Computed values

hybrid DFT (HSE06) predicts that Mg3Zn2STe4 in Cm has a theoretical electronic band gap of 1.7 eV.
TM predicts that Ag2MgSrZn in C2, no. 5 has a theoretical electronic band gap of 0.0 eV.
hybrid DFT (HSE06) gives the (100) surface of VNbO4 in Cmm2 (9.9 Å film) a theoretical electronic band gap of 0.0 eV.
hybrid DFT (HSE06) gives a slab model of the (100) surface of CuGe2SrZn (about 9 Å thick (on the ordered crystal's own axes), with In for the outermost Zn) a theoretical electronic band gap of 0.0 eV.